First-principles data

(210) Ti13Ir4Pd15N6 surface (Pm-3m, #221)
functional: DFT-PBEsol
surface formation energy: 2.44 J m⁻²

Ti2Fe4AlSb (P4/mmm), (001) surface, no spin
functional: DFT (r2SCAN)
surface formation energy: 2.84 J m⁻²

(11-20) VWMnFe3Al2 surface (R3m, #160), without spin polarization
functional: DFT (r2SCAN)
surface formation energy: 3.27 J m⁻²

Sc2ZrRe3Os2 (R-3m), (01-12) surface
functional: DFT (r2SCAN)
surface formation energy: 2.60 J m⁻²

(210) RbBaScMoO6 surface (F-43m, #216)
functional: DFT (r2SCAN)
surface formation energy: 1.07 J m⁻²

(0001) Ti6NbV7S26 surface (P-3, #147)
functional: DFT (r2SCAN)
surface formation energy: 0.24 J m⁻²

(10-10) AgScTe2 surface (P3m1, #156)
functional: r²SCAN+rVV10
surface formation energy: 0.46 J m⁻²

(310) MgNi3B surface (Pm-3m, #221)
functional: r²SCAN+rVV10
surface formation energy: 2.22 J m⁻²

LiGaSiTeS3 (P1), (-111) surface
functional: DFT (r2SCAN)
surface formation energy: 0.49 J m⁻²

(001) Au5Bi2Sb4 surface (C2/c, #15)
functional: r²SCAN+D4
surface formation energy: 0.60 J m⁻²

(10-17) NdCuO3 surface (R-3c, #167)
functional: r²SCAN+U
remark: may be polar
surface formation energy: 1.44 J m⁻²

AlTaMoO6 (P21/c), (100) surface
functional: r²SCAN+rVV10
surface formation energy: 1.92 J m⁻²